compound, system, theory, remark, energy relative to the rock-salt phase [meV per formula unit]
wurtzite MgO with 8 Be for Mg in 16 formula units, "most stable configuration found, fully relaxed cell", r²SCAN+rVV10, not checked against measurements; the rock-salt cell is probably only metastable; the rock-salt cell is far from its ideal form; the wurtzite cell's phonons weren't tested, -248.8
wurtzite MgO with 6 Be for Mg in 16 formula units, "most stable configuration found, fully relaxed cell", GGA-PBEsol, not checked against measurements; the rock-salt cell is probably only metastable; the rock-salt cell is far from its ideal form; the wurtzite cell's phonons weren't tested, -74.3
wurtzite MgO with 5 Be for Mg in 16 formula units, "most stable configuration found, fully relaxed cell", r²SCAN+rVV10, not checked against measurements; the rock-salt cell is probably only metastable; the wurtzite cell's phonons weren't tested, -45.2
wurtzite MgO with 1 Be for Mg in 16 formula units, under stress-free conditions, HSE06 on r²SCAN+rVV10 geometries, not checked against measurements; the wurtzite cell's phonons weren't tested, 74.0
wurtzite MgO with 2 Be for Mg in 16 formula units, "one quasi-random cell, stress-free", LDA, not checked against measurements; the wurtzite cell's phonons weren't tested, 91.1
wurtzite MgO with 4 Be for Mg in 16 formula units, "one quasi-random cell, stress-free", HSE06 on r²SCAN+rVV10 geometries, not checked against measurements; the wurtzite cell's phonons weren't tested, 4.0